formula & symmetry & case & functional & result \\
\hline
MoNb7 & #139 & - & HISS & density of states within about 0.4 eV of the Fermi level 1.046 states/eV per atom \\
CdMg2Se2Te(100) & #36 & film 6.5 angstroms in thickness & r2SCAN & calculated band gap 2.9 eV \\